Task: estimate the GGA-PBEsol result for the Cl_{C} defect in La₆In₂CO (space group Fm-3m) (sublattice concentration 1/4) (remark: doubtful).
Answer: substitution energy E_sub -2.43 eV

Task: estimate the r²SCAN result for Cd4Hg3S6Se (space group R3m).
Answer: calculated gap between the highest occupied and lowest unoccupied levels 0.153 eV

Task: estimate the r²SCAN result for a (010) slab of HfZr₃S₆ (space group C2/m) (16.0 Å slab).
Answer: mean nearest-neighbor separation 2.516 Å, slab thickness between the outermost nuclei 14.53 Å and min. internuclear distance 2.455 Å

Q: What does r²SCAN give for a (001) slab of ScIrO₄ (space group P2₁/c) (7.0 Å slab) (remark: doubtful: the gap is so narrow that the bands may be crossed or inverted)?
A: The calculated lowest direct bandgap is 0.133 eV.

Task: estimate the rev-vdW-DF2 result for the Cu_{Ni} defect in VNiP (space group P-62m) (sublattice concentration 1/9) (remark: doubtful: the average over energy may be far from the value at the Fermi level itself, and can even change the other way).
Answer: electronic DOS in a window of about ±0.4 eV centered on the Fermi energy 0.926 states/eV per atom

Task: estimate the vdW-DF2 result for the neutral V_{O} defect (next to 1 Mn and 1 Nb) in Ba₃MnNb₂O₉ (barium manganese niobate) (space group P-3m1) (30-atom host supercell, chemical potentials taken from the elemental phases) (remark: doubtful: it includes the strain energy of another functional's geometry).
Answer: defect formation enthalpy ΔH_f 5.87 eV

Task: estimate the r²SCAN result for the Zr_{Pu} defect in PuH₃ (plutonium trihydride) (space group P-3m1) (sublattice concentration 1/12).
Answer: electronic DOS in a window of about ±0.4 eV centered on the Fermi energy 0.315 states/eV per atom, electron spin polarization in an energy window around E_F -9.16 %, net magnetic moment of the simulation cell (spin only) 4.717 μB and maximum spin magnetic moment on a single atom 4.940 μB

Q: What does HISS give for the neutral v_{V} defect in Na₂NiVF₇ (space group Imma) (cell size N_atoms = 44) (remark: not the ground state)?
A: The calculated widest gap in the density of states around E_F is 3.270 eV, the calculated gap between the highest occupied and lowest unoccupied levels is 3.270 eV, the net magnetic moment of the simulation cell (spin only) is 11 μB and the maximum spin magnetic moment on a single atom is 1.786 μB.